Calculated properties

Zn2Ga10Sn (space group Fmmm, No. 69) was studied in r2SCAN, where its bandwidth of hyperbolic dispersion equals 0.00 eV and its mean imaginary part of the interband dielectric function from 800 to 2500 nm equals 127.

YZr2Rh (space group Immm) was studied in r2SCAN, where its bandwidth of hyperbolic dispersion equals 0.00 eV and its mean imaginary part of the interband dielectric function from 800 to 2500 nm equals 37.

Within r2SCAN, Sc2Hf3Al (space group Cmmm) is found to have a bandwidth of hyperbolic dispersion of 0.00 eV and a mean imaginary part of the interband dielectric function from 800 to 2500 nm of 46.

La5Se5S (space group C2/m, No. 12) was studied in r²SCAN+rVV10, where its bandwidth of hyperbolic dispersion equals 0.00 eV and its mean imaginary part of the interband dielectric function from 800 to 2500 nm equals 6.5.